Simulation summary

B4 ZnO, substitutional Mn on the Zn site, charge state +1, 4 unpaired electrons, free-carrier scattering neglected, defect concentration 1 × 10²⁰ cm⁻³; r²SCAN + T-matrix and Boltzmann transport (remark: this method missed its lab check on dopants that give free carriers; the defect's scattering is probably a little low; leaves out scattering by the defect's spin or reorientation; the longest shear waves are probably too slow); mean phonon-defect scattering rate (0.5 THz): 0.081 ns⁻¹; mean phonon-defect scattering rate (1 THz): 0.81 ns⁻¹
TiSi2 in Cmcm, interstitial C next to a vacancy of Si, vacancy on the 4c Si site whose nearest neighbor is Si at 2.51 Å, in a hole beside the vacant site; LAK + defect scattering theory (remark: not checked against measurements); residual resistivity in the dilute limit (averaged over directions): 65.9 μΩ cm per at.%
the first transition state in the aqueous cleavage of the Si-N bond of SiF2-NH in the ring SiF2NH(SiH2NH)3 (a cluster model of silicon nitride) by water (helped by H3PO4), 3 further explicit waters, etchant at 1 mol/L, associative path; at this point: Si-O forms; B3LYP-D4/C-PCM; Si-N distance (bond to the leaving group): 1.711 Å; magnitude of the imaginary frequency: 105 cm-1; Si-O distance (forming bond): 2.332 Å; angle between the forming bond and the bond to the leaving group: 81 degrees
hydroxylated anatase TiO2(001), with 4.7 terminal OH per nm², surface O atom (bonded to H and Ti, and to Ti of the adsorbate; 0.4 Å above the adsorbate-free surface's top heavy atom) beside the adsorbed product of the step O-Ti(OMe)3* + H2O → O-Ti(OH)(OMe)2* + MeOH (earlier: Ti(OMe)4 monomer binds at O-H and loses OMe as MeOH), coverage 0.78 per nm²; r²SCAN on r²SCAN+rVV10 geometries (remark: the real surface's full reconstruction is left out; the product may have lower forms); Bader charge of O (ground state): -1.26 e; Bader charge of O (with the core hole, counting its charge): -0.78 e